Crystal, Space group, System, Method, Remark, Result
Fe3Pd5, "Cmmm, no. 65", "neutral iron vacancy (next to 2 Fe and 10 Pd), 32-atom cell", r2SCAN, -, mean outward shift of the defect site's first shell of neighbours -0.014 Å; largest shift of a host atom 0.106 Å
Na2Ga2GeS6, "Fdd2, no. 43", "neutral sulfur vacancy (site 3 of 3), 44-atom cell, from the pure elements", LDA, doubtful: it includes the strain energy of another functional's geometry, formation energy 2.02 eV
Ta3W2Mo2, "P-1, no. 2", "(0 1 0) surface plane, 17.9 Å film", PBEsol, doubtful: a label or description may not fit the structure that was computed, work function 4.42 eV
Pt4NiCu4, -, "(001) surface slab, about 7 Å thick (on the ordered crystal's own axes), with Li for the outermost Cu", WC, -, work function 4.02 eV
Sc6As3PS2, "C2/m, no. 12", "neutral sulfur-on-arsenic antisite (site 1 of 2), 36-atom cell, from the pure elements", rev-vdW-DF2, doubtful: it includes the strain energy of another functional's geometry, formation energy -1.38 eV
AgIn2AsSe2, "I-4m2, no. 119", "(1 0 0) surface plane, 4.3 Å film", r²SCAN+D3(BJ)-ATM, -, electron affinity 4.17 eV
Zr3TaS8, "R-3m, no. 166", -, HSE12, -, calculated band gap 0.00 eV
TaW2Mo2Si10, "I4/mmm, no. 139", -, revTPSS, -, density of states within about 0.4 eV of the Fermi level 0.170 states/eV per atom
Sr3Ca3Sn10, C2, -, HSE06, -, density of states within about 0.4 eV of the Fermi level 0.336 states/eV per atom; energy of mixing from Sr3Sn5 and Ca3Sn5 in the Cmcm structure 14.33 meV/atom
Ba2Cu2O3, "C2/m, no. 12", "(1 0 0) surface plane, 19.4 Å film", SG4, -, ionization potential 3.33 eV
Ta5Mo2, "I4/mmm, no. 139", "(1 0 0) surface plane, 4.8 Å film", r²SCAN+SOC, doubtful: it includes the strain energy of another functional's geometry, surface energy 3.09 J/m²
CoPtNi2Al4, "P4mm, no. 99", "(1 1 0) surface plane, 8.1 Å film", r2SCAN, -, mean distance to the nearest neighbour 2.448 Å; distance between the film's outermost nuclei 6.411 Å; shortest distance between two atoms 2.360 Å
Sr3WO6, P21/c, -, DD-RSH-CAM, -, calculated widest gap near the Fermi level 6.061 eV; calculated gap between filled and empty levels 6.061 eV
Mg2Pd3Sn2, "R3m, no. 160", "palladium-site lithium (site 2 of 3), 1 in 12", MACE-MPA-0 (machine-learned potential), -, substitution energy 0.78 eV
wolframite-type FeWO4, -, "(0 0 1) surface plane, 4.9 Å film", PBEsol, -, calculated band gap 0.00 eV
Cs2Al2P2S, "C2/m, no. 12", -, r²SCAN+SOC, -, formation energy -0.98 eV per atom
LaZn3N3, "P6_3/mmc, no. 194", "zinc-site copper (4-fold site), 1 in 18", WC, "doubtful: the moment doesn't fit the electron count, so bands are partly filled on this k-mesh", net spin moment of the cell 0.505 μB; largest spin moment on one atom 0.123 μB
Fe2AgS3, -, "(001) surface slab, about 11 Å thick, with Te for the outermost S", HSE06, -, largest spin moment on one atom 3.108 μB
Pb6Sn2S7Se, Pmmm, "In substituting for Sn, 1 in 4", r2SCAN, -, substitution energy -0.05 eV
Ir2ZnAl, "Fm-3m, no. 225", "(1 1 0) surface plane, 10.6 Å film", optB88-vdW, -, work function 4.94 eV
Pt4CuGa, C2/m, "(110) surface, 10.8 Å film", mBEEF, -, calculated band gap 0.00 eV
Cu2SiSe3, "Cmc2_1, no. 36", "(1 0 0) surface plane, 5.7 Å film", vdW-DF3-opt1, -, electron affinity 4.00 eV
WSSe, "Pnnm, no. 58", -, PET-OMat-S+D3(BJ) (machine-learned potential), -, formation energy -0.76 eV per atom
Mg2Cd3Se2Te3, "Imm2, no. 44", "(1 0 0) surface plane, 6.7 Å film", PBEsol, "doubtful: the cells may differ in a second way, such as a distortion that only some of them made, so their differences needn't come from the stated change", electron affinity 3.88 eV